First-principles data

SevenNet-l3i5 (machine-learned potential) run on tetragonal InLiMgNi [No. 119] finished: energy of mixing from MgNi2In and MgLi2In in the Fm-3m structure = -56.00 meV/atom